DFT results

## W(110) at a terrace loading of 3.5 F/nm², etch step *WO2 + *F → WO2F(g) (the W is an adatom, and takes F from the terrace), 1.13 nm² supercell
r2SCAN+rVV10 results
remark: the open-shell product is less sure
zero-point correction to the reaction energy to the separated products: -0.03 eV

## MoOI3/Mo(321)
rev-vdW-DF2 results
remark: this method missed its lab check on binding energies; a pose with a barely broken bond is lower; some starts fell apart, so it may be short-lived
harmonic Gibbs free energy of adsorption at 10 Pa and 200 °C: -5.95 eV
harmonic Gibbs free energy of adsorption at 10 Pa and 300 °C: -5.63 eV
harmonic Gibbs free energy of adsorption at 10 Pa and 400 °C: -5.32 eV

## otherwise H-covered Si(001)-2×1, band of the symmetric Ge-H stretch of GeH3 bonded to Ge (one mode per cell) at the reacting site after the step GeH4(g) → GeH3* + H* (at the two atoms of one dimer (bare Si and bare Ge)), 2.4 nm² cell
rev-vdW-DF2 results
remark: the product may have lower forms
average bond length for the stretching mode: 1.542 angstrom

## amorphous Ga-Zn oxide (Ga:Zn = 1:2), metal with a share of the trapped electrons at interstitial H (charge -1; with two electrons trapped on metals)
HSE06 on r2SCAN geometries results
remark: such values missed their lab check; a learned potential made the glass; some sites may ionize in a larger cell; some sites include a lasting rearrangement of the glass; most sites are probably less stable than at charge +1
highest gallium-71 quadrupolar coupling magnitude C_Q across 5 sites where the atom is gallium: 26.8 MHz
SD (1σ) of absolute ⁷¹Ga C_Q values (5 Ga sites): 3.1 MHz

## non-crystalline In–Ga–Zn oxide with [In]:[Ga]:[Zn] = 2:1:2, O atom (of a hydroxyl; neighbours Zn at 2.03 Å (which has 5 O), In at 2.10 Å (5 O), Zn at 2.32 Å (6 O); H at 0.990 Å; 0.99 Å from the defect) at an O vacancy holding two H (charge +2; as one H on metal and a hydroxyl; the missing O was bonded to 3 In and 1 Ga; nearest metals Ga at 1.8 Å, In at 2.3 Å, In at 2.5 Å, In at 2.5 Å and Ga at 3.6 Å)
LAK on r2SCAN geometries results
remark: such values missed their lab check; a learned potential made the glass; the sign means little, as η is near 1
¹⁷O QCC (C_Q): -5.28 MHz
η_Q: 0.87

## gaseous W(CO)5(OH2), name: aquapentacarbonyltungsten
ωB97X-D3(BJ) results
shortest distance from the central tungsten atom to a ligand carbon atom: 1.968 angstrom
longest W(center)–C(ligand) distance: 2.063 angstrom
distance between the central W atom and a coordinating O atom: 2.358 angstrom
C-W-C bond angle (min.): 88 degrees
largest C–W–C bond angle: 178 degrees
C-W-O bond angle (min.): 90 degrees

## a single Mo adatom on Rh(110)
transition-state theory on RPBE with PBEsol's prefactor results
remark: the same calculation in r2SCAN+rVV10 missed its lab check on barriers; the adatom is metastable, as it's lower once it enters or rearranges the surface
adatom hop rate per path along the easy diffusion direction at 25 °C: 1.6e+06 s⁻¹
adatom hop rate per path along the easy diffusion direction at 100 °C: 2.7e+07 s⁻¹
adatom hop rate per path along the easy diffusion direction at 250 °C: 6.8e+08 s⁻¹
adatom hop rate per path along the easy diffusion direction at 400 °C: 4e+09 s⁻¹

## (001)-oriented polar orthorhombic Hf0.5Zr0.5O2 (space group Pca2_1) between short-circuited (110)-oriented molybdenum electrodes, 8 cation planes thick, ordered alloy, bcc Mo strained to fit the film, abrupt single-domain model, polarization counted from cubic fluorite, with 1 O removed for each outermost cation at its top interface, polarized away from the top interface
LDA on r2SCAN+rVV10 geometries results
remark: not checked against measurements; includes any change in the interface's reconstruction
relative formation energy ΔE_f (stoichiometric interface as zero, O2 reservoir at 0 K, uncorrected): 4.79 eV per O removed

## Cu in Fm-3m, No. 225, substrate-free layer, 0.76 nm thick, parallel to the (110) plane, 6 monolayers
DFT (r2SCAN) results
electronic density of states at the Fermi energy, N(E_F): 0.354 states/(eV atom)

## an extra Ru atom in amorphous W2C, relaxed from the largest voids, mean over sites
DFT (r2SCAN) results
remark: a learned potential made the glass
Q_B(Ru), relaxed site: -0.25 e
V_Bader(Ru) at the energy minimum: 14.2 Å³
local moment on the Ru atom at its resting site: 0.0 μB
minimum interatomic distance to Ru at its resting site: 2.09 angstrom

## LiNbO3 in R3c, cleavage on the (11-20) plane, LiNbO3-type structure, a corrugated cut whose sides interlock by 0.73 Å, with O outermost on both sides
DFT (r2SCAN) results
remark: not checked against measurements; a lower structure may be missing
relaxed cleavage energy (sum over both faces, 1×1 cell): 2.38 J/m²

## monolayer NbOCl2 in the NbOI2 structure, at -2% strain along the halogen-bridged axis with the other axis held, relaxed from a polar start
DFT (LDA) results
remark: not checked against measurements
2D stress along the metal-oxygen chain axis (positive if tensile): -0.07 N/m
2D stress along the halogen-bridged axis (positive if tensile): -1.37 N/m

## splitting of surface-bound CH2CHCCH into surface-bound CH2CHCC and one hydrogen adatom on the (001) face of beta-Mo2N terminated by molybdenum and nitrogen
harmonic transition-state theory on optB88-vdW//rev-vdW-DF2 results
remark: the same calculation in rev-vdW-DF2 missed its lab check on barriers; the program warned about an electronic state
log10 of the forward rate constant in s⁻¹ at 200 °C: 8.6
log10 of the forward rate constant in s⁻¹ at 300 °C: 9.4
log10 of the forward rate constant in s⁻¹ at 400 °C: 9.9
log10 k_b (s⁻¹ per site, unit coverages) at 300 °C: 8.5
log10 of the reactive sticking coefficient at 300 °C: 0.0

## Al3Zr4 in P6/mmm, No. 191
r2SCAN + Boltzmann transport with electron-phonon scattering results
remark: this method missed its lab check on Hall coefficients for a constant mean free path
ordinary Hall coefficient for B ∥ a and ω_cτ ≪ 1 at 295 K (R_H < 0 for electrons): 0.542 ×10⁻¹⁰ m³/C
low-field ordinary Hall coefficient R_H at 295 K for B ∥ c: 7.05 ×10⁻¹⁰ m³/C
ordinary Hall coefficient R_0 in the weak-field limit at 295 K, averaged over directions (negative for electron-like carriers): 2.71 ×10⁻¹⁰ m³/C
phonon-limited Hall mobility at 295 K from direction-averaged transport coefficients: 12 cm2/V·s

## an isolated pair of neutral P and Fe atoms, lowest electronic state found, relative to the separate atoms
scalar-relativistic CCSD(T) results
remark: not checked against measurements
V(r = 0.2 Å): 7479.2 eV
V(r = 0.25 Å): 4767.1 eV
V(r = 0.3 Å): 3115.5 eV
V(r = 0.35 Å): 2111.7 eV
V(r = 0.4 Å): 1481.3 eV
V(r = 0.45 Å): 1065.5 eV

## methylated a-SiO2 representing SiOCH, with surface densities of 2.8 nm⁻² for Si-CH3 and 1.4 nm⁻² for OH, hexafluoroacetylacetone (enol) adsorbed, 1.45 nm² periodic slab, gas held at 10 Pa
transition-state theory on HSE06-D3(BJ)//r2SCAN+rVV10 results
remark: not checked against measurements; one patch of a glass that a learned potential made; the slab may have a lower form
log10 of the equilibrium fractional coverage of the molecular (non-dissociated) precursor state at 250 °C, ignoring its reactions: -7.6

## solid Fe(C6H5O)(C5H5) (C6H5O has SMILES [O-]C=C1C=CC=C1), molecular crystal structure, sp. gr. P212121, primitive cell containing 4 f.u.
rev-vdW-DF2 results
remark: this method missed its lab check on differences between like compounds; melting and decomposition are ignored; this method overstates metal-organics' vapor pressures, on average over tenfold; this functional's sublimation energies depend on the pseudopotentials
log10(p_vap/Pa) at 25 °C: -0.5
log10(p_vap/Pa) at 75 °C: 1.8
log10(p_vap/Pa) at 125 °C: 3.6
sublimation temperature at 1 Torr vapor pressure: 356 K

## SiGe (space group F-43m) doped with 8.7×10²⁰ cm⁻³ P occupying 3.7% of the Ge sublattice, ordered-alloy model without spin-orbit coupling, periodic arrangement of neutral dopant atoms, undoped bulk r2SCAN cell dimensions
TASK on r2SCAN geometries results
remark: the same calculation in HSE06 missed its lab check
computed band gap change of the undoped host at the same electron concentration in a jellium background: -0.029 eV
Drude effective mass of the pure host with as many conduction electrons on a homogeneous positive background: 0.359 m0
Drude plasma frequency of the pristine host with the same electron concentration and a uniform compensating background: 1.82 eV

## free-standing α-Al2O3(01-12) thin film (corundum, R-3c, 8 cation layers), top and bottom surfaces each with 2 HF added per 24 Å², Miller indices of the 4.8 × 4.8 × 13.0 Å cell
r2SCAN on r2SCAN+rVV10 geometries results
remark: not checked against measurements
surface energy σ (mean of both faces, relative to the crystal and free HF at 0 K): -0.9 J/m²
energy above the bulk α polymorph (corundum, R-3c) plus free HF at 0 K: -163.4 meV per cation
mean HF uptake energy per molecule, relative to the adsorbate-free film (negative if downhill): -2.136 eV

## reactant complex of the gas-phase ligand exchange Cu(acac)2 + Zn(C2H5)2 → Cu(C2H5)(acac) + Zn(C2H5)(acac), doublet; acac: acetylacetonate
ωB97X-D3(BJ) results
entropy with respect to the infinitely separated reactants (298 K, 1 bar): -186.1 J/(mol K)
Hirshfeld charge of the first reactant fragment: 0.26 e
α minus β electron population on the first reactant's atoms: 1.00

## electron-induced heterolytic cleavage CH2FCH2F → CH2FCHF⁺ + H⁻ in the gas phase, parent molecule: 1,2-difluoroethane
PBE0-D3(BJ)//ωB97X-D3(BJ) results
remark: not checked against measurements
0 K thermochemical threshold energy: 11.96 eV

## clean β-Si3N4(0001) surface, surface Si atom (bonded to 4 N, and to Zn of the adsorbate; 1.8 Å below the adsorbate-free surface's top heavy atom) beside reacted ZnEt2 (split into C2H5Zn (on N and Si) and C2H5 (on Si)), coverage = 0.67/nm2
r2SCAN on r2SCAN+rVV10 geometries results
remark: the surface is metastable, as it has a lower form; other products may be lower
ground-state Bader charge of Si: 3.07 e
Si Bader charge (core-hole state, incl. hole charge): 3.01 e

## gas-phase reaction Ti(NEtMe)(OMe)3 → TiH(OMe)3 + MeN=CHMe
PBE0-D3(BJ) results
remark: not checked against measurements
single-step enthalpy barrier at 298 K: 181.0 kJ/mol
molar entropy of activation for one step at 298 K and 1 bar: -23 J/(mol K)

## wurtzite AlN in P63mc, O on N's site next to a vacancy of N, charge -1, spin 1/2, about Cs symmetry, nucleus: Al with 4 N at 1.86 to 1.90 Å, 5.2 Å from the atom with the most spin, mean of 2 alike
DD-PBE0 on HSE06 geometries results
net spin within the atom's Voronoi cell: 0.009 electrons

## [Sr(NH3)(H2O)8]2+ in water, tricapped trigonal prismatic, singlet
ωB97M-V/SMD//B3LYP-D4 with 12 explicit outer waters results
combined IAO charge of all outer-sphere H2O molecules: 0.51 e

## fluorinated m-HfO2(-111) with 18.3 F/nm², ligand transfer F* + BBr3 → Br* + BFBr2, which hands Br to a top Hf atom (originally bonded to 5 F and 3 O), 1.31 nm² supercell
HSE06-D3(BJ)//r2SCAN+rVV10 results
remark: r2SCAN+rVV10 missed its lab check on barriers; a lower path may exist; a surface atom is also pulled from its site; the product has a lower form; the starting site has a lower form; the surface is metastable, as it has a lower form
max_(i<j) (E_j − E_i) along the reaction path, including desorption: 0.76 eV

## HN(CH3)2 on Ni-terminated δ-Ni2Si(100), indexed with b < a < c
detailed balance with unit sticking on r2SCAN+rVV10//rev-vdW-DF2 results
remark: the same calculation in rev-vdW-DF2 missed its lab check on binding energies
log10 of the thermal desorption rate constant k_des in s⁻¹ at 200 °C: -0.3
log10 of the thermal desorption rate constant k_des in s⁻¹ at 300 °C: 2.6
log10 of the thermal desorption rate constant k_des in s⁻¹ at 400 °C: 4.6

## InGaZnO4 (amorphous, low density, 5.53 g/cm³), O atom (bonded to 1 In and 2 Ga; 3.00 Å from the defect) at interstitial H (charge -1; as H on metal; nearest metals In at 1.9 Å, In at 2.0 Å, Zn at 2.2 Å, Ga at 3.2 Å and Zn at 3.3 Å)
LAK on r2SCAN geometries results
remark: such values missed their lab check; a learned potential made the glass; usually not the lowest form at this charge; the sign means little, as η is near 1
¹⁷O QCC (C_Q): 4.44 MHz

## gaseous PbOCl⁺, singlet, rearranged, cation of: chlorooxolead
ωB97X-D3(BJ) results
harmonic frequency 1 of 3 (lowest to highest): 191 cm⁻¹
harmonic frequency 2 of 3 (lowest to highest): 536 cm⁻¹
harmonic frequency 3 of 3 (lowest to highest): 744 cm⁻¹

## gaseous NbO(OH), name: hydroxooxoniobium
PBE0-D3(BJ)//ωB97X-D3(BJ) results
remark: not checked against measurements
VIE: 7.52 eV
IE_ad: 7.35 eV
vertical electron affinity EA_v: 0.85 eV

## hydrogenated a-C containing 36 atom % H (C96H54 supercell), one HF molecule, bottleneck of one supercell, 21-atom C ring, centered 1.37 Å from the nearest atom of the pristine host, shortest guest–host distance 1.56 Å for H···H
transition-state theory on r2SCAN+rVV10 results
remark: not checked against measurements; the glass is a bond-switching model; uncertain by an order of magnitude or more; a real film may be far more permeable
base-10 logarithm of the gas permeability of that cell in mol/(m·s·Pa) at 200 °C in the dilute limit: -21.0
base-10 logarithm of the gas permeability of that cell in mol/(m·s·Pa) at 400 °C in the dilute limit: -19.1

## wurtzite-structure GaN containing 4.17 at.% calcium and 4.17 at.% zirconium relative to total cations, fully relaxed, single Ga44Ca2Zr2N48 SQS, single domain
DFT (r2SCAN) results
remark: not checked against measurements
second-order elastic constant C11: 325 GPa
second-order elastic constant C12: 132 GPa
second-order elastic constant C13: 103 GPa
second-order elastic constant C33: 337 GPa
second-order elastic constant C44: 87 GPa